At the r2SCAN+D3(BJ) level, NbW (Pm-3m) shows an average volume per atom of 16.6 Å³ per atom.